Computed values

Within DFT-PBEsol, rhombohedral MgZn6S7 (magnesium zinc sulfide) [R3m] is found to have a volume of 19.7 Å³ per atom. Within SevenNet-0+D3(BJ) (machine-learned potential), trigonal In2NP [P3m1] (+1.5% (0001) biaxial strain) is found to have an energy relative to the unstrained cell of 3.310 meV/atom and a mean in-plane stress, positive in tension of 1.713 GPa. cubic W3Mo5 intermetallic [Im-3m] was studied in DFT-r2SCAN, where its phonon-limited resistivity at 300 K equals 6.2 μΩ cm. Within DFT-PBEsol, hexagonal Sc2GeSe [P63/mmc] is found to have a volume of 20.3 Å³ per atom. AgAl2S3I [Cm] was studied in RS-DDH, where its calculated band gap equals 3.39 eV. trigonal Cd3BeS3Te [P3m1] was studied in PET-OMAD-S (machine-learned potential), where its shear modulus (Hill average) equals 10.12 GPa, its Young's modulus (Hill average) equals 28.64 GPa, its elastic constant C11 equals 59.41 GPa, its elastic constant C12 equals 51.34 GPa, its elastic constant C13 equals 43.13 GPa and its elastic constant C33 equals 123.8 GPa. Al3BNP3 [Cm] was studied in MS2 (remark: doubtful: it includes the strain energy of another functional's geometry), where its formation energy equals -0.52 eV per atom. rhombohedral GaAlS3 (gallium aluminum sulfide) [R32] was studied in DFT-PBEsol, where its hole mass (harmonic mean over directions) equals 0.593 m_e, its shear modulus (Hill average) equals 44.09 GPa, its Young's modulus (Hill average) equals 115.2 GPa, its elastic constant C11 equals 169.7 GPa and its elastic constant C12 equals 77.24 GPa.